| formula | space group | method | volume [Å³/atom] |
|---|---|---|---|
| SiTeSe | C2/m, #12 | r2SCAN+rVV10 | 31.6 |
| KSr15Ir8Ta8O48 | R3, #146 | r²SCAN | 12.6 |